Calculated properties

[r2SCAN] ZrO₂:La (Pca2₁, 6.25% cation-site substitution, 1.56% of O sites vacant for charge balance), film orientation (111), -2% biaxial strain, Zr₃₀La₂O₆₃ simulation cell, one quasi-random structure (remark: not checked against measurements): a-axis lattice constant = 5.270 Å, cell parameter b = 5.075 Å, c = 5.133 Å